DFT (PBEsol) gives a (10-10) film of CrPdP (about 11 Å thick) a net magnetization of 1.04 μB/atom. DFT-LDA gives NiMg2Br6 in C2/m a net magnetization of 0.22 μB/atom. DFT (PBEsol) gives CuCo5 in P-6m2 a net magnetization of 1.29 μB/atom. DFT (PBEsol) predicts that Au4CoFe in Pm has a net magnetization of 0.80 μB/atom. PBEsol+SOC gives FeCo2Si in Pm-3m a net magnetization of 1.24 μB/atom. Experimentally, FeCo2Si (L2_1) has a saturation moment per atom of 1.5 μB. r2SCAN meta-GGA predicts that a Mn3NaO6(010) slab in C2/m (4.2 Å thick film) has a net magnetization of 1.00 μB/atom. r2SCAN meta-GGA predicts that the (10-10) surface of Ag2PbMnCl6 in R-3 (7.7 Å film) has a net magnetization of 0.50 μB/atom. r2SCAN meta-GGA predicts that ErAuSn in P63mc has a net magnetization of 0.95 μB/atom. DFT (PBEsol) predicts that FeCo3Ga2 in P4/mmm has a net magnetization of 0.86 μB/atom. DFT (PBEsol) predicts that the (10-10) surface of RbFeMo2O8 in P-3 (14.8 Å film) (remark: not the ground state) has a net magnetization of 0.42 μB/atom. r2SCAN meta-GGA predicts that VTiO4 in P212121 has a net magnetization of 0.17 μB/atom. HISS gives the (100) surface of Ba2CrO3F in P4/nmm (9.8 Å film) a net magnetization of 0.43 μB/atom. DFT-LDA predicts that a PtNi(001) slab in I41/amd (5.7 Å thick film) has a net magnetization of 0.33 μB/atom. WC gives Mn2Pd3Au6 in C2/m a net magnetization of 0.78 μB/atom. LAK gives a sheet of NiRe2O8 in P-3m1 (2 layers) a net magnetization of 0.18 μB/atom. r2SCAN+rVV10 predicts that CoPt2Ni3 in P-3m1 has a net magnetization of 0.83 μB/atom.